Sb4Te3 (space group No. 166), -2.25% biaxial strain in the (0001) plane, other dimensions held
functional: optPBE-vdW
energy relative to the unstrained cell: 10.43 meV/atom
mean in-plane stress, positive in tension: -2.266 GPa

ordered CaNbSn0.5Ge0.5 (space group No. 63), +1% uniaxial strain along [010], other dimensions held
functional: SevenNet-l3i5 (machine-learned potential)
energy relative to the unstrained cell: 0.629 meV/atom
uniaxial stress, positive in tension: 0.829 GPa

In2ZnSiO4 (space group C2/m), +4.5% biaxial strain in the (001) plane
functional: PET-MAD-S 1.6 (machine-learned potential)
energy relative to the unstrained cell: 45.50 meV/atom
mean in-plane stress, positive in tension: 12.10 GPa

PbCo2Mn (space group No. 225), +1.5% uniaxial strain along [001], other dimensions held
functional: SevenNet-0 (machine-learned potential)
energy relative to the unstrained cell: 1.824 meV/atom
uniaxial stress, positive in tension: 2.685 GPa